At the r2SCAN meta-GGA level, the (Be<sub>Al</sub> + Te<sub>As</sub>) complex in zinc-blende AlAs (charge 0) (remark: such values missed their lab check, which had only other elements; one k-point can split like atoms by about 0.3 eV) shows an initial-state Al 2p BE shift vs. the perfect crystal (avg. of 3 atoms, 3.4 Å from defect center) of 0.24 eV, an initial-state Al 2p BE shift vs. the perfect crystal (avg. of 5 atoms, 4.1 Å from defect center) of -0.04 eV and an initial-state Al 2p BE shift vs. the perfect crystal (avg. of 3 atoms, 4.9 Å from defect center) of -0.12 eV.